{"compound": "hydroxylated monoclinic HfO2(-111), with 2.3 terminal OH and 2.3 bridging OH per nm²", "system": "surface Hf atom (bonded to 6 O, and to O of the adsorbate; 1.8 Å below the adsorbate-free surface's top heavy atom) beside intact adsorbed SiMe3(OH), coverage 0.76 per nm²", "method": "r2SCAN+rVV10", "shortest bond length Hf-O [Å]": 2.07, "longest bond length Hf-O [Å]": 2.26, "bond length Hf-O (to the adsorbate) [Å]": 2.26}